Calculated properties

| formula | symmetry | system | functional | remark | result |
|---|---|---|---|---|---|
| BeCd5Te6 | P3m1 | -2.4% biaxial strain in the (11-20) plane | DFT (r2SCAN) | - | electron effective mass 0.12 m_e |
| MoFe2Ge | Ama2, No. 40 | - | DFT-PBEsol | - | formation energy -0.02 eV/atom |
| MnRhCoAl | F-43m, No. 216 | - | DFT-PBEsol | - | formation energy -0.46 eV/atom |
| Ta3Ni | Pm-3n | - | LAK | doubtful: the average over energy may be far from the value at the Fermi level itself, and can even change the other way | density of states within about 0.2 eV of the Fermi level 0.928 states/eV per atom |
| Pd6CoAl2 | Fmmm, No. 69 | - | DFT (r2SCAN) | not the ground state | density of states within about 0.2 eV of the Fermi level 0.442 states/eV per atom; spin polarisation near the Fermi level -28.49 %; shear modulus (Hill average) 57.66 GPa; Young's modulus (Hill average) 155.6 GPa; largest spin moment on one atom 2.043 μB; Poisson's ratio (Hill average) 0.349 |
| Cr2AuSe4 | Fd-3m | spins up-up-down-down | DFT (r2SCAN) | - | magnetic moment 0.00 μB/atom |
| Mg4PdHg2 | R-3m, No. 166 | constrained to the Mg4PdZn2 lattice | DFT (r2SCAN) | - | mean distance to the nearest neighbour 2.723 Å; mean distance from the Hg site to its 11 nearest neighbours 2.874 Å |
| Cu3NbSe4 (copper niobium selenide) | I-42m, No. 121 | - | DFT (r2SCAN) | - | formation energy -0.46 eV/atom |
| W3Pt2 | P6_3/mmc, No. 194 | - | PBEsol+SOC | - | density of states within about 0.2 eV of the Fermi level 1.092 states/eV per atom |
| Zr8V | I4/mmm, No. 139 | - | DFT-PBEsol | not the ground state; doubtful | formation energy 0.10 eV/atom |
| CdMg5Te6 | P3m1, No. 156 | - | mBEEF | - | computed smallest direct gap 2.293 eV |
| KAlSe2 | C2/c, No. 15 | constrained to the KFeSe2 lattice | vdW-DF-C09 | - | computed band gap 2.70 eV |